With r2SCAN+rVV10, we obtain for rock-salt erbium arsenide (100) on a cubic ScAuSn(100) substrate (remark: this method failed a lab check: work of separation) a work of separation of 1.25 J/m².

With HSE06, we obtain for C54-TiSi2(111) contact on Si(001) with P_Si at the interface (sheet concentration of 1.12×10¹⁴ atoms/cm²) (remark: the reference site may not be converged; an idealized interface; the same calculation in r2SCAN failed its lab check) a segregation energy (from the interior of Si) of -1.18 eV, a segregation energy (from the interior of C54-TiSi2) of -0.28 eV and a partition energy (inside C54-TiSi2 less inside Si) of -0.90 eV.